We ran RPBE on AlP (F4̄3m) (fully relaxed (111)[112̄] shear deformation) (remark: not checked against measurements; another distortion may set in much earlier) and found that its engineering shear strain γ_m corresponding to the stress maximum is 35 %.
We ran binary-encounter-Bethe (BEB) theory on G0W0 levels//ωB97X-D3(BJ) on gaseous CFBr (name: bromofluoromethylene) (remark: not checked against measurements) and found that its total electron impact ionisation cross-section at 12 eV is 0.155 Å², its total electron impact ionisation cross-section at 15 eV is 1.06 Å², its total electron impact ionisation cross-section at 20 eV is 2.45 Å², its total electron impact ionisation cross-section at 30 eV is 4.58 Å², its total electron impact ionisation cross-section at 50 eV is 6.39 Å² and its total electron impact ionisation cross-section at 70 eV is 6.83 Å².
We ran DFT-r2SCAN on Pt replacing Zr (Pt_Zr) in monoclinic ZrO₂ (P2₁/c) (net magnetization 1 μB (q = -3), 0 μB (q = -4), metastable geometry for q = -4) (remark: one charge is never the lowest (negative U); it has rearranged away from the named sites; from an extrapolated curve; such values missed their lab check) and found that its relaxation energy in charge state -4, from the equilibrium geometry of charge state -3 is 1.37 eV and its S_HR in charge state -4, from the geometry of charge state -3 is 65.
When the reaction PH3(g) → PH2* + H* (dissociative adsorption; PH2 goes to the Al atom and H to the As atom) at two bonded surface atoms (bare Al and bare As) on bare GaAs(110) surface (A = 1.35 nm² per surface cell) is calculated with r²SCAN+rVV10, the transition-state interatomic distance of the P–Al bond made in the reaction is 2.38 Å, the transition-state interatomic distance of the H–As bond made in the reaction is 1.74 Å, the TS bond length of the P–H bond that is cleaved is 1.84 Å and the lower bound on the imaginary vibrational wavenumber of the transition state is 865 cm⁻¹.
We ran r²SCAN+rVV10 on the band of the symmetric Si-Cl stretch of Cl bonded to Si (one mode per cell) at the reacting site after the step SiCl2(g) → SiCl2* (at neighbouring atoms of two dimers in one row (bare Ge and bare Ge)) on bare Si(001) slab with the (2×1) reconstruction (in-plane cell area of 2.4 nm²) (remark: the product may have lower forms) and found that its harmonic frequency ω is 509 cm⁻¹.
We ran r²SCAN+rVV10 on the reaction Al(CH3)3(g) → Al(CH3)2* + CH3* (dissociative adsorption; Al(CH3)2 goes to the N atom and CH3 to the Al atom) at two top atoms that face each other across a trough (bare Al and bare N) on bare AlN(101̄0) surface (A = 1.23 nm² per surface cell) (remark: the saddle may be that of another motion) and found that its transition-state interatomic distance of the Al–N bond made in the reaction is 1.86 Å, its transition-state interatomic distance of the C–Al bond made in the reaction is 2.10 Å, its TS bond length of the Al–C bond that is cleaved is 2.29 Å and its lower bound on the imaginary vibrational wavenumber of the transition state is 70 cm⁻¹.
We ran LAK on r²SCAN geometries on an O atom (bonded to 1 Ga and 2 Zn; 2.94 Å from the defect) at an O vacancy with one H 2.8 Å away (charge -1; as H on metal; the missing O was bonded to 2 Ga and 1 Zn; the metals nearest to the vacant site are Ga at 1.5 Å, Ga at 1.5 Å, Zn at 2.6 Å, Ga at 3.5 Å and Zn at 3.5 Å) in a-GaZnO (Ga:Zn = 2:1) (remark: such values missed their lab check; a learned potential made the glass; metals trap two of the electrons) and found that its oxygen-17 quadrupolar coupling C_Q is 4.41 MHz.
When initially bare tetragonal SrTiO3(001), TiO2-ended, after replacing 9.9 O per nm² by S (surface area of 1.21 nm² per cell) is calculated with r²SCAN+rVV10 (remark: a rebuilt layer, which a real surface needn't reach), the back bonds broken per computational cell is 20.
When Sn migration by the vacancy mechanism in Ti3SiC2 (P63/mmc) (on Si's site, paired with a vacancy of Si) is calculated with RPBE on r²SCAN geometries (remark: not checked against measurements; activation energies built on it missed their lab check), the migration barrier within the (001) plane is 0.81 eV and the highest transition-state energy among the impurity hops, referenced to the ground-state impurity–vacancy complex is 0.81 eV.
We ran optB86b-vdW on r²SCAN geometries on Ni diffusion via vacancies in ZrC (Fm3̄m) (Zr-site substitutional–vacancy pair, vacancy also on the Zr site) (remark: not checked against measurements) and found that its binding energy of the solute–vacancy pair (positive values mean binding) is 2.50 eV.
We ran r²SCAN with HSE06 band edges on Ce replacing Al (Ce_Al) in Al₃YN₄ (Cm) (chemically ordered alloy, 2a site, 4 N neighbors, mean bond length 1.96 Å) (remark: less sure for a partly filled d or f shell; a charge may not be stable; the host's gap may be too narrow; not checked against measurements) and found that its acceptor level (0/-) above E_v is 3.66 eV and its acceptor level (0/-) below E_c is 0.05 eV.
When an ordered monolayer of the carboxylic acid C9H18O2 (R-COOH → RCOO* + ½ H2, R = octyl) on bare Al(111) surface is calculated with rev-vdW-DF2 (remark: not checked against measurements; a thicker slab binds a little more weakly; a small difference, which magnifies errors), the reaction energy ΔE_r per molecule inserted into the monolayer (from 3.63 to 4.15 molecules/nm², negative if downhill) is -2.4 eV and the reaction energy ΔE_r per molecule inserted into the monolayer (from 4.15 to 4.84 molecules/nm², negative if downhill) is -2.0 eV.
We ran PBEsol (partly with r²SCAN force constants) + T-matrix on B replacing Ga (B_Ga) in GaSb (neutral charge state) (remark: not checked against measurements; the host's gap nearly or wholly closes in this functional) and found that its lowest resonant phonon-scattering frequency, sharp or broad, from the scattering phase shifts is 2.6 THz.
When a Si DB with three C nearest neighbours near the interface of SiO₂/4H-SiC, polar faces (0.8 Å into the 4H-SiC from interface 1, the Si face, (0001), of 4H-SiC against SiO2, total charge 0, reaction: among the atoms of Si-H + H2S, a step that breaks Si-H and S-H and forms Si-H, Si-S and O-H) is calculated with DFT-r2SCAN (remark: one path at one site in one model; not checked against measurements), the initial state (IS) energy with the noninteracting neutral passivated defect and H₂S gas molecule as the reference is 0.72 eV and the E_FS relative to isolated neutral passivated site + H₂S(g) is 1.70 eV.
When Pt migration by the vacancy mechanism in Pd2Si (P-62m) (on Pd's site, paired with a vacancy of Pd) is calculated with DFT-r2SCAN, the Bader atomic charge of platinum in the transition-state configuration is -0.73 e, the Pt magnetic moment at the saddle point is 0 Bohr magnetons, the transition-state relaxation volume is -2.1 Å3, the d_min(Pt-Si) at the TS is 2.51 Å and the d_min(Pt-Pd) at the TS is 2.84 Å.
We ran DFT-PBEsol on Mo(110)/bcc-Ta(110) (coincidence interface, interfacial solute: Sb) (0.63 nm² of interface per solute atom, supercell with 9:8 surface cells, rotation angle 19.5°, in-plane strains in Ta of 1.1% and 1.1%) (remark: not checked against measurements; an idealized interface, with no sites tried inside the Ta; an atom of the conductor has entered the other material) and found that its energy change on moving the solute from a substitutional site in bulk Mo to the most stable segregation site is -0.23 eV.
When an extra Au atom in fluorosilicate glass (SiOF) with 7% F (Fermi energy at midgap) is calculated with r²SCAN+rVV10 on r²SCAN geometries (remark: not checked against measurements; the glass is a bond-switching model), the stable charge state q is 1 e.
When the TiN(100) surface with one Ti atom 2.2 Å below it replaced by Ni is calculated with RPBE on rescaled rev-vdW-DF2 geometries (remark: the same calculation in rev-vdW-DF2 missed its lab check on pure metals), the E_sub (Ni replacing Ti, vs. solid Ti and FM solid Ni) is 3.76 eV and the segregation energy E_seg with respect to the same type of site at a depth of 4.2 Å (negative if this site is favoured) is -0.42 eV.
When a C atom (bonded to 2 H, C and S) of intact adsorbed EtSH on clean (110) surface of In₀.₅Ga₀.₅As (coverage 0.69 × 10¹⁴ cm⁻²) is calculated with HSE06 ΔSCF on r²SCAN+rVV10 geometries (remark: not checked against measurements; the alloy is an ordered stand-in), the carbon 1s core-level binding energy shift relative to C with 2 H, C and S neighbours in gaseous EtSH is -0.98 eV.
We ran DFT-HSE06 on a Ga dangling bond (backed by three N) with Si in place of the Ga near the interface of SiO2 on the polar faces of Al0.25Ga0.75N (0.5 Å into the Al0.25Ga0.75N from interface 1, the metal face, (0001), of Al0.25Ga0.75N against SiO2) (remark: one site in one model; a metastable level; the carrier is trapped on other atoms nearby; this method missed its lab check) and found that its trap energy E_T − E_V for the 0/-1 transition, with respect to the Al₀.₂₅Ga₀.₇₅N valence band is 3.63 eV.
When an O atom (bonded to 1 Si at 1.61 Å and 1 Hf at 2.15 Å with an angle of 125°; 6.3 Å from the defect's centre; 0.7 Å into the amorphous SiO2 from the interface) at interstitial H (charge -1; 0.4 Å into the amorphous SiO2 from the interface) in a stack of orthorhombic Hf₀.₅Zr₀.₅O₂(100) slab supported on non-crystalline SiO₂ is calculated with PBEsol ΔSCF on HSE06 geometries (remark: atoms' shifts narrowly missed their lab check; one small model of the interface; the alloy is an ordered stand-in), the O 1s binding energy shift with respect to the same atom without the defect is -0.18 eV, the initial-state contribution to the O 1s core-level shift relative to the same atom without the defect is -0.19 eV and the O 1s ΔBE, final-state part (with defect minus without, same atom) is 0.01 eV.
When an O vacancy with 2 H atoms added near the interface between amorphous SiO₂ and monolayer MoS₂ (z = 1.8 Å into amorphous SiO₂, with z = 0 at interface 1) is calculated with r²SCAN+rVV10 (remark: one site in one model; one charge is only metastable; the passivant doesn't stay bonded at the defect; includes a wider rearrangement of the stack; an unsure charge correction; the same calculation in HSE06 missed its lab check), the ε(+4/+2) − E_VBM (monolayer MoS₂) is -0.48 eV and the ε(+4/0) − E_VBM (monolayer MoS₂) is -0.89 eV.
When a wurtzite-phase AlN(0001) layer between two tungsten (110) contacts held at the same potential (8 cation planes thick, bcc W strained to fit the film, abrupt single-domain model, polarized from bottom to top, with one N vacancy in the layer of cation plane 6 from the bottom, one per 42 Å², neutral cell, planes counted from the interface that the polarization points away from) is calculated with r²SCAN+rVV10 (remark: not checked against measurements), the out-of-plane polar shift between the cation and anion sublattices at cation layer 1 is 0.56 Å, the out-of-plane polar shift between the cation and anion sublattices at cation layer 2 is 0.56 Å, the out-of-plane polar shift between the cation and anion sublattices at cation layer 3 is 0.56 Å, the out-of-plane polar shift between the cation and anion sublattices at cation layer 4 is 0.56 Å, the out-of-plane polar shift between the cation and anion sublattices at cation layer 5 is 0.56 Å and the out-of-plane polar shift between the cation and anion sublattices at cation layer 7 is 0.67 Å.
When a gain peak (mostly the scissor of CH2 bonded to C and O) in the infrared difference spectrum (after less before, reacting groups only, field normal to the surface, 20 cm-1 line width) of the step O-HfCl3* + glycol → O-HfCl2(OCH2CH2OH)* + HCl (earlier: HfCl4 binds at O-H and loses Cl as HCl) on α-cristobalite SiO2(101) with 4.9 single silanols per nm² (1.6 nm² cell) is calculated with r²SCAN+rVV10 (remark: such values missed their lab check in r2SCAN+rVV10; the product may have lower forms), the harmonic frequency ω is 1487 cm⁻¹.
We ran LAK with a full core hole on r²SCAN geometries on an O atom (neighbours Ga at 1.83 Å (which has 5 O), Zn at 1.96 Å (4 O), Zn at 2.03 Å (4 O), Zn at 2.23 Å (4 O)) in amorphous InGaZnO4 of low density (5.53 g/cm³) (defect-free, quenched sample 5, 1 eV broadening, energy scale calibrated to ZnO's measured peak) (remark: not checked against measurements; a learned potential made the glass) and found that its maximum cross-section σ_max of the 1st of 2 O K-edge absorption peaks is 1.02 Mb and its σ_abs at O K-edge peak 2 of 2 is 1.16 Mb.
We ran optB88-vdW//rev-vdW-DF2 on the bond-breaking step Ir(CH₂CHCH₂)₃* → Ir(CH₂CHCH₂)₂(CH₂CCH₂)* + hydrogen adatom on iridium (111) with a preadsorbed NH density of 5.6 nm⁻² (in-plane cell area 1.61 nm²) (remark: the same calculation in rev-vdW-DF2 missed its lab check on clean surfaces' barriers; the layer has a lower arrangement that the search missed; the search may have missed a lower arrangement of the layer; any barrier to entering the layer is left out) and found that its E_TS relative to the gas-phase reactant is 0.04 eV.
We ran PBEsol on HSE06 geometries on Si on Ga's site next to a vacancy of Ga in zinc-blende GaAs (F-43m) (charge 0, spin 1, about C1 symmetry, nucleus: As with 3 Ga at 2.44 to 2.46 Å, 3.91 Å from the atom with the most spin) (remark: the ground state is unsure; the isotropic part lacks core polarization; in a test radical the isotropic part was over 25% off the all-electron value) and found that its A_iso(⁷⁵As) is 125 MHz and its ⁷⁵As anisotropic hyperfine constant b (A∥ = a + 2b) is 50.1 MHz.
We ran harmonic transition-state theory on optB88-vdW//rev-vdW-DF2 on CH₄(ads) → CH₃(ads) + H(ads) on NbSi₂(101̄2) (Si termination, Si precoverage 15.6 nm⁻²) (in-plane cell area 1.53 nm²) (remark: the same calculation in rev-vdW-DF2 missed its lab check on clean surfaces' barriers; the layer has a lower arrangement that the search missed; the layer is metastable; may be too fast, as any rise to the separated fragments isn't counted) and found that its reactive sticking coefficient at 300 °C (log10) is -16.5.
We ran PBEsol on HSE06 geometries on Sn on Hf's site next to Y on Hf's site in monoclinic HfO2 (P21/c) (charge 0, spin 1/2, about C1 symmetry, nucleus: O with 3 Hf at 2.04 to 2.13 Å, 2.77 Å from the atom with the most spin) and found that its ¹⁷O Fermi contact term is -2.05 MHz, its electron–nuclear dipolar coupling constant T for ¹⁷O (A∥ = A_iso + 2T) is -5.77 MHz, its oxygen-17 quadrupole coupling constant (QCC) is 0.65 MHz and its ∫(ρ↑ − ρ↓) dV over the atom's Voronoi cell is 0.035 electrons.
We ran HSE06 (relaxed in HSE06) on N on O's site in amorphous Ga-Zn oxide (Ga:Zn = 5:1) (mean over sites) (remark: a learned potential made the glass; not checked against measurements, and a related check on crystals missed) and found that its donor level (+/0) below E_c is 1.59 eV, its acceptor level (0/-) below E_c is 1.57 eV, its transition level (+/-) above E_v is 1.88 eV, its donor level (+/0) above E_v is 1.87 eV and its acceptor level (0/-) above E_v is 1.89 eV.
We ran PBEsol on rescaled r²SCAN geometries on Br at a vacancy trap on the Al sublattice of AlTiN₂ (I4₁/amd) (Br with 6 N, 3 Ti, 1 Al neighbours, one Ti relocated from its own site to a site of Al, energy includes forming the vacancy, μ(Br) from Br₂(g), μ(Al) of the removed atom from pure Al) (remark: not checked against measurements) and found that its E_sol (no ZPE) is 8.43 eV and its solution energy including r2SCAN zero-point energy is 8.47 eV.
When a single antimony adatom at the B-type step edge, with its triangular microfacet, on rhodium (111) is calculated with transition-state theory on r²SCAN+rVV10 with PBEsol's prefactor (remark: this method missed its lab check on barriers; the slab's magnetism may be an artefact; the prefactor is assumed, and may be tenfold off), the exchange-mediated step-descent rate per path, 25 °C is 66000 s⁻¹, the exchange-mediated step-descent rate per path, 100 °C is 2.1e+06 s⁻¹, the exchange-mediated step-descent rate per path, 250 °C is 1.1e+08 s⁻¹ and the exchange-mediated step-descent rate per path, 400 °C is 9.8e+08 s⁻¹.